A C atom (in C4H12HfO4; bonded to 3 H and O; C-O 1.40 Å; one of 3 alike) of reacted Hf(OMe)4 (split into C3H9HfO3 (on O) and CH3O (on Si)) on amorphous SiO$_2$ with a surface fluorine density of 4.1 nm⁻² (surface coverage 0.69 nm⁻²) was studied in PBEsol ΔSCF on r2SCAN+rVV10 geometries (remark: its lab check passed, but had no case like this; one small patch, and a learned potential made the glass; the surface is metastable, as it has a lower form; other products may be lower), where its C 1s XPS binding energy referred to the vacuum level of the surface before adsorption and calibrated to a single measured peak equals 291.84 eV.